Calculated properties

compound, space group, system, theory, calculated paramagnetic bandgap Eg in the dynamical mean-field theory optics calculation [eV], DMFT reflectance at 633 nm [%], DMFT absorption coefficient at 633 nm [per μm], photon energy at α = 5 × 10⁴ cm⁻¹ for an insulator in DMFT [eV], DMFT-calculated solar absorptivity at a film thickness of 200 nm [%]
Ni2SiO4, Fd-3m, "double counting: following, bands: r2scan, kelvin: 600, wavelength: 633", r2SCAN+DMFT at 600 K with no U on the anions, 4.4, 9, 0.0, 5.2, 0.0